First-principles data

HfCp2Cl2 adsorbed on hydroxylated α-Al2O3(0001), with 15.3 bridging OH per nm², coverage 0.73 per nm², intact by ωB97M-V//r2SCAN+rVV10 (remark: not checked against measurements) → Ead (negative values indicate attraction to the surface) -1.08 eV